Simulation summary

* α-cristobalite SiO₂(101) surface with 4.9 single silanol groups per nm², band of the bend of OH bonded to Hf (2 modes per cell) at the reacting site before the step Hf-O-H* + Ti(OMe)4 → Hf-O-Ti(OMe)3* + MeOH (earlier: HfCl4 binds at O-H and loses Cl as HCl, then H2O replaces the grafted group's Cl with OH, releasing HCl (three times)), 1.6 nm² cell: rev-vdW-DF2 (remark: not checked against measurements; less sure, as it couples to atoms that were held) IR intensity per cell with the field normal to the surface 4.1 km/mol
* clean Si(001)-2×1, band of the As-H stretch of AsH2 bonded to Ge (the lower in wavenumber of 2 such; one mode per cell) at the reacting site after the step AsH3(g) → AsH2* + H* (at neighbouring atoms of two dimers in one row (bare Ge and bare Ge)), 2.4 nm² cell: DFT-PBEsol (remark: not checked against measurements; the product may have lower forms) IR intensity per cell with the field normal to the surface 6.1 km/mol